Computed values

Q: What does mBJ give for antifluorite sodium oxide?
A: The calculated minimum direct gap minus fundamental gap with the modified Becke–Johnson potential is 0.00 eV.